With rSCAN, we obtain for monoclinic In₃GaS₄ [No. 6] (remark: doubtful: it includes the strain energy of another functional's geometry) a ΔE_mix vs. Pnnm InS and Pnnm GaS of 12.43 meV atom⁻¹.